Calculated properties

amorphous InGaZnO4 (cooled at 270 K/ps), O atom (bonded to 3 In and 1 Zn; 2.60 Å from the defect) at an O vacancy holding one H (charge +1; as H on metal; the missing O was bonded to 1 In and 2 Zn; nearest metals Zn at 1.8 Å, In at 2.2 Å, Zn at 2.3 Å, In at 2.8 Å and Ga at 3.1 Å) by LAK on r2SCAN geometries (remark: such values missed their lab check; a learned potential made the glass; includes a lasting rearrangement of the glass) → ¹⁷O quadrupolar coupling constant C_Q 1.81 MHz